DFT-LDA gives monoclinic HfO₂, space group P21/c, doped with holmium (6.25% of cation sites) and containing 1.56% compensating oxygen vacancies (cell and ions relaxed to zero stress, single Hf₃₀Ho₂O₆₃ SQS cell) (remark: not checked against measurements) a mean electronic dielectric constant of 4.90.
r²SCAN+rVV10 predicts that tetragonal P42/nmc ZrO₂ with Ba and Mo substituting 3.12% and 3.12% of the cations, respectively (cell and ions relaxed to zero stress, single Zr₃₀BaMoO₆₄ SQS cell) (remark: not checked against measurements) has a mean electronic dielectric constant of 5.11.
r2SCAN meta-GGA predicts that monoclinic Hf₀.₇₅Zr₀.₂₅O₂, space group P21/c, doped with aluminum (6.25% of cation sites) and containing 1.56% compensating oxygen vacancies (cell and ions relaxed to zero stress, single Hf₂₃Zr₇Al₂O₆₃ SQS cell) (remark: not checked against measurements) has a mean electronic dielectric constant of 4.51.
DFT-LDA predicts that layered Y-doped Pca2₁ HfO₂, Y on 6.25% of cation sites filling adjacent cation planes ⊥ b in turn, with compensating vacancies on 1.56% of O sites (Hf₃₀Y₂O₆₃ cell at its equilibrium lattice parameters) (remark: not checked against measurements) has a mean electronic dielectric constant of 5.09.
HSE06 hybrid DFT gives monoclinic (P21/c) HfO2 with Ho on 18.8% of the cation sites and compensating vacancies on 4.69% of the O sites (stress-free, one quasi-random Hf26Ho6O61 cell) (remark: not checked against measurements) a mean electronic dielectric constant of 4.11.
r²SCAN+rVV10 predicts that polar Pca2₁ Hf₀.₅Zr₀.₅O₂ with cation-site fractions of 6.25% Sr and 12.5% Nb (cell and ions relaxed to zero stress, single Hf₁₃Zr₁₃Nb₄Sr₂O₆₄ SQS cell) (remark: not checked against measurements) has a mean electronic dielectric constant of 5.02.
r2SCAN meta-GGA gives tetragonal (P42/nmc) Hf0.5Zr0.5O2 with Y on 9.38% of the cation sites and V on 9.38% of the cation sites (stress-free, one quasi-random Hf13Zr13Y3V3O64 cell) (remark: not checked against measurements) a mean electronic dielectric constant of 4.98.